Computed values

Compound & Symmetry & System & Theory & Remark & Defect formation energy E^f for a mid-gap Fermi level [eV] \\
\hline
tantalum oxide nitride (TaON) & C2/m & sulfur incorporated on the nitrogen sublattice (S_{N}), site 4i at 0.05 0 0.86, in the growth that favours it most & r²SCAN with HSE06 band edges & further charges may be stable & 0.76 \\
Ba4O10PtTi2 & Cmce & aluminum incorporated on the titanium sublattice (Al_{Ti}), in the growth that favours it most & r²SCAN with HSE06 band edges & - & -0.29 \\
hexagonal perovskite barium nickel trioxide & - & nickel interstitial (Ni_{i}), in the growth that favours it most & r²SCAN with HSE06 band edges & - & 0.89 \\
Li8Ta2O9 & P-1 & W on Ta's site, site 2i at 0.24 0.13 0.64, in the growth that favours it most & r²SCAN with HSE06 band edges & - & -0.67 \\
corundum-type Mg4Nb2O9 & - & chlorine incorporated on the oxygen sublattice (Cl_{O}), site 12g at 0.03 0.35 0.92, in the growth that favours it most & r²SCAN with HSE06 band edges & - & 0.88 \\
O6SbScSr2 & P21/c & cobalt incorporated on the scandium sublattice (Co_{Sc}), in the growth that favours it most & r²SCAN with HSE06 band edges & further charges may be stable & -0.02 \\
orthorhombic Ba2SiO4 & Pnma & Cl on O's site, site 4c at 0.19 0.25 0.43, in the growth that favours it most & r²SCAN with HSE06 band edges & further charges may be stable & 1.90 \\
strontium metaniobate (SrNb2O6) & P21/c & niobium antisite on the strontium site (Nb_{Sr}), in the growth that favours it most & r²SCAN with HSE06 band edges & further charges may be stable & -2.06 \\
Mg4N4Ti & P-1 & niobium incorporated on the titanium sublattice (Nb_{Ti}), in the growth that favours it most & r²SCAN with HSE06 band edges & further charges may be stable & -0.61 \\
BaMgO2 & P4/nmm & Ba on Mg's site, in the growth that favours it most & r²SCAN with HSE06 band edges & - & 2.30 \\
Hf3N2O3 & Cm & manganese incorporated on the hafnium sublattice (Mn_{Hf}), site 2a at 0.73 0 0.88, in the growth that favours it most & r²SCAN with HSE06 band edges & - & 2.02 \\
θ-aluminum trifluoride & - & chlorine incorporated on the fluorine sublattice (Cl_{F}), site 8j at 0.12 0.12 0.09, in the growth that favours it most & r²SCAN with HSE06 band edges & - & 0.23 \\
BaZrN2 & P4/nmm & Ba on Zr's site, in the growth that favours it most & r²SCAN with HSE06 band edges & - & 2.43 \\
barium tetrafluoroborate (Ba(BF4)2) & C2/m & fluorine interstitial (F_{i}), in the growth that favours it most & r²SCAN with HSE06 band edges & - & -0.01 \\
C17H17O5P & P21 & fluorine incorporated on the oxygen sublattice (F_{O}), site 2a at 0.13 0.66 0.6, in equilibrium with the phases into which the crystal would decompose & r²SCAN+rVV10 with HSE06 band edges & further charges may be stable & 0.01 \\
Ba3(AsO4)2 & R-3m & W on As's site, in the growth that favours it most & r²SCAN with HSE06 band edges & - & -0.22 \\
clinopyroxene magnesium metagermanate & - & antimony incorporated on the germanium sublattice (Sb_{Ge}), in the growth that favours it most & r²SCAN with HSE06 band edges & - & 1.39 \\
wakefieldite (yttrium vanadate) & - & vanadium antisite on the yttrium site, in the growth that favours it most & r²SCAN with HSE06 band edges & - & 1.49 \\
bismuth platinate pyrochlore & - & tin incorporated on the bismuth sublattice (Sn_{Bi}), in equilibrium with the phases into which the crystal would decompose & r²SCAN with HSE06 band edges & further charges may be stable & 0.85 \\
tetragonal rutile stannic oxide & - & tin interstitial (Sn_{i}), in the growth that favours it most & r²SCAN with HSE06 band edges & further charges may be stable & 0.52 \\
ordered Ga1.5Al0.5O3 & P-1 & magnesium incorporated on the gallium sublattice (Mg_{Ga}), site 2i at 0.08 0.32 0.19, in the growth that favours it most & r²SCAN with HSE06 band edges & further charges may be stable & 0.91 \\
O6Sc2W & P42/mnm & scandium interstitial (Sc_{i}), in the growth that favours it most & r²SCAN with HSE06 band edges & further charges may be stable & 0.29 \\
Nb3O24Sc11 & P1 & magnesium incorporated on the scandium sublattice (Mg_{Sc}), site 1a at 0.02 0.8 0.68, in the growth that favours it most & r²SCAN with HSE06 band edges & - & 0.38 \\
BiO6ScSr2 & P21/c & tungsten incorporated on the bismuth sublattice (W_{Bi}), in the growth that favours it most & r²SCAN with HSE06 band edges & - & -0.90 \\
Ba2Bi2O7 & Imma & chlorine incorporated on the oxygen sublattice (Cl_{O}), site 4e at 0 0.25 0.85, in equilibrium with the phases into which the crystal would decompose & r²SCAN with HSE06 band edges & further charges may be stable & 0.78 \\
ordered Mg0.2Zn0.8O & P3m1 & chlorine incorporated on the oxygen sublattice (Cl_{O}), site 1b at 1/3 2/3 0.82, in the growth that favours it most & r²SCAN with HSE06 band edges & further charges may be stable & -0.39 \\
HfNb3O6 & R-3 & chlorine incorporated on the oxygen sublattice (Cl_{O}), site 18f at 0.02 0.2 0.67, in the growth that favours it most & r²SCAN with HSE06 band edges & - & 1.53 \\
LaOSbZn & P4/nmm & nitrogen incorporated on the oxygen sublattice (N_{O}), in the growth that favours it most & r²SCAN with HSE06 band edges & - & 0.20 \\
LaTa3O9 & Pnma & W on Ta's site, site 4a at 0 0 0, in the growth that favours it most & r²SCAN with HSE06 band edges & further charges may be stable & -0.67 \\
rhombohedral lanthanum oxide fluoride & R-3m & vanadium incorporated on the lanthanum sublattice, in the growth that favours it most & r²SCAN with HSE06 band edges & - & 1.27 \\
SrMgGe & Pnma & interstitial Sr, in the growth that favours it most & r²SCAN with HSE06 band edges & further charges may be stable & 3.37 \\
Ba2OSe & Pmn21 & chlorine incorporated on the oxygen sublattice (Cl_{O}), in the growth that favours it most & r²SCAN+rVV10 with HSE06 band edges & further charges may be stable & -0.70 \\